Computed values

Within r2SCAN on r2SCAN+rVV10 geometries, a free-standing (110) slab of tetragonal (P42/nmc) Hf₀.₅Zr₀.₅O₂ with 2 cation layers (indexed using lattice parameters 3.6, 3.6 and 5.2 Å, alternating planes of hafnium and zirconium, uptake of 2 H₂O per 26 Å² cell on each face) (remark: not checked against measurements) is found to have a relative energy ΔE taking the bulk m-phase (P21/c) and isolated H₂O at 0 K as zero of -98.3 meV per cation and an energy of the parent bulk crystal relative to the bulk monoclinic (P21/c) phase of 114.1 meV per cation. The reaction Ru(dmpd)* + H2 → RuH* + Hdmpd on amorphous SiO2 with 4.1 OH per nm², carrying the product of O-H* + Ru(dmpd)2 → O-Ru(dmpd)* + Hdmpd (in-plane cell area 1.45 nm², pressure of the gas 10 Pa) was studied in transition-state theory on HSE06-D3(BJ)//r2SCAN+rVV10 (remark: not checked against measurements; a spin crossing wasn't calculated; one patch of a glass that a learned potential made; the precursor's own reaction is doubtful; the product can fall back, so it assumes a further step that takes 1 s; the slab has a lower form), where its log10(r_net / s⁻¹) per site at 150 °C, competing reactions neglected equals -7.4, its log10(r_net / s⁻¹) per site at 250 °C, competing reactions neglected equals -8.0, its log10(r_net / s⁻¹) per site at 350 °C, competing reactions neglected equals -8.0 and its log10(r_net / s⁻¹) per site at 450 °C, competing reactions neglected equals -5.7. the complexation reaction [Hf(OH)₄(H₂O)₂] + HF → [HfF(OH)₃(H₂O)₃] in water was studied in ωB97M-V/SMD//B3LYP-D4 with 12 explicit outer waters (remark: not checked against measurements, and ωB97M-V/SMD's mean absolute error on binding constants is 1.8 log units), where its common logarithm of the reaction equilibrium constant at 25 °C equals 8.0 and its standard Gibbs free energy of reaction at 25 °C equals -45.8 kJ/mol. A vacancy of In in InGaZnO4 (P2/m) (with its cations ordered, on the In site with 6 O neighbours at a mean 2.19 Å, net spin 2 μB at charge -1 and 1 μB at charge -2) was studied in HSE06 + one-dimensional multiphonon theory (remark: one charge is never the lowest (negative U); the carrier changes its orbital on the way; from an extrapolated curve; near or past the s-wave limit, so it only shows fast capture; such values missed their lab check badly, and real capture can be far faster), where its direct NMP hole capture cross section, 300 K, charge state -2 equals 9.5e-14 cm², its direct NMP hole capture cross section, 150 K, charge state -2 equals 1.7e-13 cm², its direct NMP hole capture cross section, 450 K, charge state -2 equals 6.6e-14 cm², its hole capture coefficient Cp at room temperature by direct multiphonon capture, initial charge state -2 equals 7.8e-07 cm³/s and its activation energy of the hole capture cross section near 300 K for charge state -2 equals -0.02 eV. SiH2I2 adsorbed on a-Si₃N₄ with an areal density of 4.3 per nm² for NH₂ and 4.3 per nm² for NH (in-plane cell area 1.16 nm², pressure of the gas 10 Pa) was studied in transition-state theory on HSE06-D3(BJ)//r2SCAN+rVV10 (remark: not checked against measurements; one patch of a glass that a learned potential made; the adsorbed molecule has a nearly broken bond; the slab has a lower form), where its log10(θ) at adsorption-desorption equilibrium for the intact molecule, 250 °C, reactions ignored equals -1.9. Within r2SCAN+rVV10, w-GaN:Sc with Sc at 20.8% of cation sites (zero stress, single Ga₃₈Sc₁₀N₄₈ SQS, homogeneous polarization switching via the nonpolar h-BN-like phase) (remark: not checked against measurements) is found to have an activation barrier for ferroelectric switching of 303.8 meV per formula unit and an energy of the polarization-reversed state with respect to the starting state, for a fixed dopant arrangement of 0.8 meV per formula unit. Within a mean-field microkinetic model on RPBE//rev-vdW-DF2 (worse than guessing on published processes), thermal ALD of Ir on Ir(111) using Ir(EtCp)(COD) and O₃ (doses: 10 Pa for 2 s then 100 Pa for 10 s, with 5 s purges, cod: 1,5-cyclooctadiene) (remark: this model missed its lab check; the model has no sink for the precursor's carbon, so any that stays limits growth; saturation is unsure, as dense layers rebuild the surface; etching; that may be false, as this functional puts deposition too far uphill; etching may be this functional's error) is found to have a net GPC (Ir, 100 °C) of -1.6 atoms/nm², a net GPC (Ir, 200 °C) of -5.8e+06 atoms/nm², a net GPC (Ir, 300 °C) of -5.3e+06 atoms/nm² and a net GPC (Ir, 400 °C) of -4.9e+06 atoms/nm². Within PBEsol, rutile TiO2 ((101) film clamped to the lattice of IrO2, space group P21/c, the ideal rutile cell's axes) (remark: the same calculation in r2SCAN+rVV10 missed its lab check; r2SCAN+rVV10 missed a lab check of how strain shifts anatase's soft mode; undoped rutile TiO2 comes out much too soft) is found to have a frequency of the soft mode polarized along a of 80 cm-1, a frequency of the b-polarised soft phonon of 125 cm-1, a frequency of the soft mode polarized along c of 80 cm-1, a relative contribution of the soft mode to the lattice dielectric constant along a of 0.58, a soft-mode fraction of the ionic dielectric tensor component ε_ion,bb of 0.95 and a ratio of the soft-mode dielectric strength to the ionic permittivity along c of 0.66.